Calculations on NbHfC2 (P4/mmm, #123) with DFT-PBE yield a Debye temperature from elastic constants of 637.8 K.
Calculations on In2GaAlN4 (P-42m) with DFT-PBE yield a Debye temperature from elastic constants of 497.4 K.
Calculations on ordered Sc0.5In0.5N (C2/m, #12) with DFT-PBEsol yield a Debye temperature from elastic constants of 606.9 K.
Calculations on AlGaInN3 (P3m1, #156) with DFT-PBEsol yield a Debye temperature from elastic constants of 546.8 K.
With GFN1-xTB (tight binding), we obtain for Ge2Si (P3m1, #156) a Debye temperature from elastic constants of 347.4 K.
Calculations on ordered Ta0.5Nb0.5N (Imm2, #44) with DFT-PBE yield a Debye temperature from elastic constants of 685.0 K.
With DFT (r2SCAN), we obtain for ordered Sn0.5Si0.5O2 (P-421m, #113) (constrained to the SnGeO4 lattice) a Debye temperature from elastic constants of 638.0 K.
Calculations on TaScO4 (Pmn21, #31) with DFT-PBEsol yield a Debye temperature from elastic constants of 307.0 K.
Calculations on AgNi (R-3m, #166) with vdW-DF2 yield a Debye temperature from elastic constants of 263.0 K.
With DFT (LDA), we obtain for Zn2SeTe (P3m1) a Debye temperature from elastic constants of 252.6 K.
Calculations on InGa5P4As2 (Cm, #8) with GFN1-xTB (tight binding) yield a Debye temperature from elastic constants of 327.6 K.
Calculations on AlZrC2 (P4/mmm, #123) with DFT-PBE yield a Debye temperature from elastic constants of 651.8 K.
With DFT-PBEsol, we obtain for AlScLu2O6 (P-6m2, #187) a Debye temperature from elastic constants of 485.5 K.
With DFT-PBEsol, we obtain for InGaN2 (P3m1) a Debye temperature from elastic constants of 460.6 K.
Calculations on cubic spinel SnCd2O4 with MACE-MPA-0 (machine-learned potential) yield a Debye temperature from elastic constants of 309.6 K.
Calculations on GaIn2P3 (Cc, #9) with SevenNet-0 (machine-learned potential) yield a Debye temperature from elastic constants of 289.1 K.